First-principles data

Compound, Space group, System, Method, Remark, Result
In2Al4As3Sb3, P1, "S dopant on an As site (SAs) (next to 3 Al and 1 In), 1 in 6", mBEEF, doubtful: it includes the strain energy of another functional's geometry, substitution energy 0.59 eV
PdZrWSe6 (palladium zirconium tungsten selenide), -, "neutral W antisite on the Se site (WSe) (site 3 of 6) in a sheet, 27-atom cell, from the pure elements", r²SCAN+SOC, doubtful: it includes the strain energy of another functional's geometry, formation energy 2.75 eV
TiPtPdAu, I-4m2, "(100) surface, 3.9 Å film", r²SCAN+SOC, doubtful: it includes the strain energy of another functional's geometry, surface energy 1.87 J/m²
Sc2PTe2, -, "Cl dopant on a Te site (ClTe) in a sheet, 12.5% Cl", GGA-PBEsol, -, work function 5.35 eV
intermetallic HfCo2Ga, P63/mmc, "neutral Ga vacancy defect (VGa), 32-atom cell, from the pure elements", PET-OMat-S (machine-learned potential), -, formation energy 3.00 eV
TiPt2S2Se4, P-3m1, -, rVV10, -, density of states within about 0.4 eV of the Fermi level 0.404 states/eV per atom
(001)-oriented intermetallic NiTi surface, Pnma, 10.1 Å film, r²SCAN+rVV10, -, density of states within about 0.2 eV of the Fermi level 0.986 states/eV per atom
Ir3SeSTe4, Cm, -, GGA-PBEsol, -, volume 21.5 Å³ per atom